Q: What does DFT-r2SCAN give for La<sub>2</sub>Ni<sub>2</sub>Ag [#127]?
A: The resistivity–mean free path product along the worst axis is 17.5 ×10⁻¹⁶ Ω m².

Task: estimate the r2SCAN+rVV10 result for Li<sub>4</sub>PmTb<sub>3</sub>Te<sub>8</sub> [#166] (remark: 4f levels left out).
Answer: theoretical SOC-corrected band gap 0.85 eV